{"compound": "α-cristobalite SiO2(101) slab with single (Q3) silanols at a coverage of 4.9 nm⁻²", "system": "Hf atom (in C7H19HfN2O; bonded to O and 2 N, and to 2 O of the surface) of the adsorbed product of the step O-Hf(NEtMe)3* + MeOH → O-Hf(NEtMe)2(OMe)* + HNEtMe (earlier: Hf(NEtMe)4 binds at O-H and loses NEtMe as HNEtMe), coverage 0.61 per nm²", "method": "PBEsol ΔSCF on r2SCAN+rVV10 geometries", "remark": "its lab check passed, but had no case like this; its calibration, in a metal, may not carry over; the product may have lower forms; less sure for a transition metal in a compound", "Hf 4f7/2 binding energy (referenced to the vacuum level of the adsorbate-free surface, calibrated to one measured line) [eV]": 20.75}
{"compound": "bare monoclinic HfO2(-111)", "system": "surface Hf atom (bonded to 6 O, and to Br of the adsorbate; 1.1 Å below the adsorbate-free surface's top heavy atom) beside intact adsorbed HBr, coverage 0.76 per nm²", "method": "r2SCAN ΔSCF on r2SCAN+rVV10 geometries", "remark": "its lab check passed, but had no case like this; its calibration, in a metal, may not carry over; at best metastable, as a reacted form is lower; less sure for a transition metal in a compound", "Hf 4f7/2 binding energy (referenced to the vacuum level of the adsorbate-free surface, calibrated to one measured line) [eV]": 21.85}